Computed values

Q: What does r2SCAN give for a (010) slab of BaGe (space group No. 63)?
A: The surface energy is 0.3 J/m2.

Q: What does r2SCAN give for the (111) surface of HfTa2C3 (space group P4/nmm)?
A: The surface energy is 2.0 J/m2.